The (112̄0) face of Zn₂SrSb₂ (#164) (6.8 Å film) was studied in GGA-PBE, where its ionization potential (IP) equals 3.80 eV.